## Cl on the Cu sublattice at the Σ5 (310)[001] symmetric tilt GB of θ-phase CuAl$_2$, one solute atom per 0.91 nm²
RPBE results
remark: not checked against measurements; the solute relaxes over 1 Å off that site
segregation energy from its most stable form, off the lattice sites beside an empty Cu site, in bulk CuAl2 (negative if bound) (most stable site): -0.65 eV